## α-quartz SiO2(0001) (bare, siloxane-bridged surface, no silanols), etch step (*O)SiF3 + Cl2(g) → *OCl + SiClF3(g) (Cl2 breaking the last Si-O back bond; once the site has reacted with 3 HF), lateral cell size: 1.44 nm²
HSE06-D3(BJ)//r2SCAN+rVV10 with a CCSD(T) cluster correction results
remark: r2SCAN+rVV10 missed its lab check on barriers; a lower path may exist
activation barrier relative to the adsorbed reactants: 3.36 eV
ΔE‡ measured from the separated reactants: 3.14 eV
reverse activation energy relative to the adsorbed products: 1.91 eV
ΔE_overall (maximum of later-state minus earlier-state energy, incl. desorption): 3.36 eV